First-principles data

At the RPBE level, Ir15Os4Mo5(0001) (P-3m1, No. 164) shows a RPBE ΔE_ads(*O) of -0.18 eV, a RPBE ΔE_ads(*N) of -0.25 eV and a RPBE adsorption energy difference E_ads(N) − E_ads(O) of -0.06 eV.

At the r2SCAN level, the (010) surface of Ta29AsN50 (Cm) shows a specific surface energy of 1.20 J m-2.